Task: estimate the RPBE + harmonic transition-state theory on rescaled rev-vdW-DF2 geometries and vibrations result for H diffusion into the Cu(111) surface (the most weakly bound atom of an adsorbed layer of 9.9 H atoms/nm² (5 per cell), with the others left on the surface, from its most stable site on the surface to that up to 2.15 Å deep, no tunneling) (remark: not checked against measurements; the saddle leads to a state with another adatom moved).
Answer: log₁₀(k/s⁻¹) at 200 °C 4.9, log₁₀(k/s⁻¹) at 300 °C 6.3 and log₁₀(k/s⁻¹) at 400 °C 7.3